compound	symmetry	functional	hyperbolic window width ΔE [eV]	C*	L*	colour coordinate a*	b* color value (+ yellow, − blue)	lowest of the three principal plasma energies [eV]
KTh<sub>2</sub>Te<sub>6</sub>	I4/mmm	r2SCAN meta-GGA	0.61	9	66	3	9	0.21